r²SCAN run on a stack of SiO2 on the polar faces of Al0.25Ga0.75N, interface 1, the metal face, (0001), of Al0.25Ga0.75N against SiO2 (remark: one small model of the interface; the same calculation in HSE06 missed its lab check) finished: valence band offset (VBM of Al0.25Ga0.75N less that of amorphous SiO2) = 0.74 eV, conduction band offset (CBM of amorphous SiO2 less that of Al0.25Ga0.75N) = 2.73 eV